Simulation summary

Task: estimate the r²SCAN with HSE06 band edges result for the ZrPd3/4H-SiC(0001) interface (remark: this method failed its lab check).
Answer: electron injection barrier 1.44 eV and hole injection barrier 1.70 eV

Task: estimate the r²SCAN+rVV10 with HSE06 band edges result for P63/m Nb3Te4(10-10) on Pna21 MgSiN2(010) (remark: this method failed a lab check: a barrier's change between two metals on one substrate).
Answer: electron injection barrier 2.89 eV and hole injection barrier 2.70 eV

Q: What does r²SCAN+rVV10 with HSE06 band edges give for cubic GaP(100) covered by cubic RbBr(100)?
A: The valence band offset ΔE_v (positive if lower in GaP) is -2.39 eV and the conduction band offset ΔE_c (positive if lower in GaP) is 0.76 eV.

Task: estimate the r²SCAN+rVV10 with HSE06 band edges result for Ti(10-11)/1L SnSe (remark: the sheet didn't stay whole; this method failed a lab check: a barrier's change between two contacts, against spectra).
Answer: electron injection barrier 0.561 eV and hole injection barrier 0.984 eV

Q: What does r²SCAN+rVV10 give for R-3m PdCoO2(01-12) on Pm-3m ErMg(100)?
A: The ideal work of separation (W_sep) is 3.80 J/m^2, the shortest nearest-neighbor distance across the interface is 2.03 Å and the ΔΦ (PdCoO2 relative to ErMg) is 1.91 eV.

Task: estimate the r²SCAN+rVV10 result for P4/nmm SrHCl(001) on P63/mmc MgMoN2(10-12).
Answer: ideal work of separation (W_sep) 0.65 J/m^2, shortest nearest-neighbor distance across the interface 2.44 Å and interfacial dipole -0.87 eV

Task: estimate the a dielectric-dependent hybrid with spin–orbit coupling result for β-AlGaO3/β-Al0.25Ga1.75O3 on β-Ga2O3(010).
Answer: conduction band offset ΔE_c (positive if lower in β-AlGaO3) -0.825 eV, calculated band gap E_g of β-AlGaO3 6.116 eV and calculated band gap E_g of β-Al0.25Ga1.75O3 5.240 eV

Task: estimate the r²SCAN+rVV10 with HSE06 band edges result for rhombohedral MgB9N(0001) covered by cubic MgAl2O4(111).
Answer: valence band offset ΔE_v (positive if lower in MgB9N) -3.38 eV and conduction band offset ΔE_c (positive if lower in MgB9N) 1.53 eV